First-principles data

## MoO₂Cl₂ on Ge(100)-(2×1) where every dimer carries one SH on one atom and one H on the other, the SH always on the same side of the row, molecularly adsorbed at 0.78 per nm²
r2SCAN+rVV10 results
shortest bond from adsorbate Mo to surface S: 2.74 Å
largest change in Mo-Cl bond length on adsorption: 0.069 Å
largest change in Mo-O bond length on adsorption: 0.028 Å

## MoO₂Cl₂ adsorbed on zb-ZnS(110) with one H₂S per top-layer Zn, 1/3 dissociated into SH and H, molecularly adsorbed at 0.82 per nm²
r2SCAN+rVV10 results
shortest bond from adsorbate Mo to surface S: 2.66 Å
shortest hydrogen bond (S-H···O, from the surface's H to the acceptor): 1.87 Å
largest change in Mo-Cl bond length on adsorption: 0.093 Å
largest change in Mo-O bond length on adsorption: 0.034 Å